Crystal & System & Theory & Remark & Result \\
\hline
Q³ α-cristobalite SiO$_{2}$(101) surface (4.9 SiOH nm⁻²) & band of the rock of CH3 bonded to N (mixed with the antisymmetric N-C stretch of CH3 bonded to N; the 3rd highest in wavenumber of 3 such; 2 modes per cell) at the reacting site after the step Zr-O-H* + Hf(NMe2)4 → Zr-O-Hf(NMe2)3* + HNMe2 (earlier: ZrCl4 binds at O-H and loses Cl as HCl, then H2O replaces the grafted group's Cl with OH, releasing HCl (three times)), A$_{cell}$ = 1.6 nm² & r²SCAN+rVV10 & not checked against measurements; the product may have lower forms & infrared intensity (per cell, field normal to the surface) 7.1 km/mol \\
hydroxylated monoclinic HfO2(001), with 7.6 bridging OH per nm², then modified (OH replaced by F: 5.7 per nm²) & recoil ejection of Hf from the surface, kick along the outward normal to the Hf atom, which has 4 Hf-O and 2 Hf-F bonds to the surface and lies 1.16 Å below the highest atom, 1.06 nm² cell at 0 K, one trajectory after a recoil of 21.52 eV, the departing fragment being the kicked atoms with any ligands that hung on them, less any that have broken away & r²SCAN molecular dynamics & may be off, as the trajectory didn't conserve energy well & magnetic moment within the departing fragment's atomic spheres (at 281.5 fs) 0.00 μB; magnetic moment within the departing fragment's atomic spheres (at 310 fs) 0.00 μB; magnetic moment within the departing fragment's atomic spheres (at 334 fs) 0.00 μB \\